First-principles data

1. S2 W1 [#194], uniaxial strain ε = +4.5% along [1-100]: PBE+D3(BJ) strain energy per atom 23.88 meV/atom, stress along the uniaxial loading direction (positive for tension) 9.534 GPa
2. Co2 Mn3 O5 [#166], (11-20) biaxial strain, ε = -2.25%: rigid-ion Morse (force field) strain energy per atom 9.356 meV/atom, average in-plane normal stress (+ tensile, − compressive) -6.601 GPa
3. ordered Sn0.4Ge0.6Te [#12], +1.5% equibiaxial strain in (001), other strain components zero: MACE-MPA-0 (machine-learned potential) strain energy per atom 4.339 meV/atom, average in-plane normal stress (+ tensile, − compressive) 1.537 GPa
4. 4H-SiC, +4.5% equibiaxial strain in (0001), other strain components zero: GGA-PBEsol strain energy per atom 71.74 meV/atom, average in-plane normal stress (+ tensile, − compressive) 22.29 GPa
5. K1 Li1 O6 Ta2 [#5], (010) biaxial strain, ε = +1%: SevenNet-0 (machine-learned potential) strain energy per atom 1.113 meV/atom, average in-plane normal stress (+ tensile, − compressive) 1.232 GPa
6. C2 Co1 Fe1 Lu2 [#47], (100) biaxial strain, ε = +1.2%: PET-OMat-S (machine-learned potential) strain energy per atom 4.182 meV/atom, average in-plane normal stress (+ tensile, − compressive) 3.799 GPa
7. ordered GaP0.25As0.75 [#160], uniaxial strain ε = -1.5% along [0001]: PET-OMAD-S (machine-learned potential) strain energy per atom 1.863 meV/atom, stress along the uniaxial loading direction (positive for tension) -1.829 GPa
8. B1 In1 P2 [#115], (001) biaxial strain, ε = +3%: LAK strain energy per atom 16.42 meV/atom, average in-plane normal stress (+ tensile, − compressive) 4.715 GPa
9. Mo1 Se1 Te1, two-dimensional structure, biaxial strain ε∥ = -1.2%: MACE-MPA-0 (machine-learned potential) strain energy per atom 3.275 meV/atom, average in-plane stress σ2D (+ tensile, − compressive) -1.283 N/m
10. Al2 In1 N4 Sc1 [#82], (001) biaxial strain, ε = -3%: PET-OMAD-S (machine-learned potential) strain energy per atom 13.57 meV/atom, average in-plane normal stress (+ tensile, − compressive) -6.079 GPa
11. CaBe2Ge2-type LaNi2As2, (001) biaxial strain, ε = -1.2%: PET-OMat-S (machine-learned potential) strain energy per atom 2.266 meV/atom, average in-plane normal stress (+ tensile, − compressive) -1.801 GPa
12. Mo3 Ta1 W4 [#65], uniaxial strain ε = +2% along [010]: PET-OMat-S (machine-learned potential) strain energy per atom 5.821 meV/atom, stress along the uniaxial loading direction (positive for tension) 5.756 GPa
13. Ga1 In1 O3 [#161], (0001) biaxial strain, ε = +1.6%: r²SCAN strain energy per atom 7.227 meV/atom, average in-plane normal stress (+ tensile, − compressive) 6.478 GPa
14. ordered Sn0.25Ge0.625Si0.125 [#156], (0001) biaxial strain, ε = -1.6%: GGA-PBEsol (remark: doubtful) strain energy per atom 6.440 meV/atom
15. zinc-blende InSb, uniaxial strain ε = -1.6% along [111]: CHGNet 0.3.0+D3(BJ) (machine-learned potential) strain energy per atom -0.090 meV/atom, stress along the uniaxial loading direction (positive for tension) 0.054 GPa
16. HfZr2TiO8 [P2], +0.75% shear strain between [010] and [001]: r²SCAN strain energy per atom 0.115 meV/atom, τ 0.358 GPa
17. Au1 La2 Zn1 [#123], +2.4% equibiaxial strain in (001), other strain components zero: GGA-PBE (remark: doubtful) strain energy per atom 10.76 meV/atom
18. N2 W1 Zr1 [#174], -3% equibiaxial strain in (0001), other strain components zero: PET-OMat-S (machine-learned potential) strain energy per atom 45.81 meV/atom, average in-plane normal stress (+ tensile, − compressive) -21.67 GPa
19. ordered CdS0.5Se0.5 [#160], (0001) biaxial strain, ε = +2%: PET-OMAD-S (machine-learned potential) strain energy per atom 5.752 meV/atom, average in-plane normal stress (+ tensile, − compressive) 1.740 GPa
20. hexagonal close-packed Ru, -2.4% equibiaxial strain in (10-10), other strain components zero: PET-OMat-S (machine-learned potential) strain energy per atom 38.53 meV/atom, average in-plane normal stress (+ tensile, − compressive) -20.24 GPa
21. wurtzite SiGe [P63mc], -1.2% uniaxial strain along [0001]: r²SCAN strain energy per atom 1.944 meV/atom, stress along the uniaxial loading direction (positive for tension) -2.455 GPa
22. Al4 Ba1 Ge4 Zr1 [#10], (001) biaxial strain, ε = -1.5%: PET-OMAD-S (machine-learned potential) strain energy per atom 2.977 meV/atom, average in-plane normal stress (+ tensile, − compressive) -1.524 GPa
23. Ba3HfTi2O9 [Cmmm], +1% uniaxial strain along [100]: GGA-PBE strain energy per atom 1.017 meV/atom, stress along the uniaxial loading direction (positive for tension) 2.558 GPa
24. ordered Mg0.5Zn0.5O [#31], (001) biaxial strain, ε = -0.5%: GGA-PBEsol strain energy per atom 0.243 meV/atom, average in-plane normal stress (+ tensile, − compressive) -0.620 GPa